Computed values

According to MS1, W₂TiO₆ (P-6m2) has a density of states within about 0.2 eV of the Fermi level of 0.204 states/eV per atom. At the optB86b-vdW level, Zr₃In₂Ga (P4/mmm) (ε_[100] = -0.75%, uniaxial) shows a density of states within about 0.2 eV of the Fermi level of 0.733 states/eV per atom. At the r²SCAN level, Rh₂Cu₇ (P-31m) shows a density of states within about 0.2 eV of the Fermi level of 0.442 states/eV per atom, a shear modulus (Hill average) of 72.36 GPa, a Young's modulus (Hill average) of 192.3 GPa, an elastic constant C11 of 320.2 GPa, an elastic constant C12 of 137.7 GPa and an elastic constant C13 of 112.5 GPa. At the HSE level, PtPd₃P (C2/m) (under biaxial strain of -1% in the (001) plane) shows a density of states within about 0.2 eV of the Fermi level of 0.271 states/eV per atom.